| Crystal | Space group | Case | Theory | Remark | Result | observed |
|---|---|---|---|---|---|---|
| Si3Ge3N8 | Pm | -2.25% biaxial strain in the (001) plane, other dimensions held | PBEsol+D3(BJ) | doubtful: it includes the strain energy of another functional's geometry | E_strain 21.04 meV atom⁻¹ | - |
| α-quartz SiO2 | P3221 | - | GGA-PBE | - | electron effective mass 0.51 m0 | SiO2 (amorphous): electron mass = 0.5 m_e (film, tunnelling effective mass, thermally grown thin oxide, Fowler-Nordheim tunnelling) |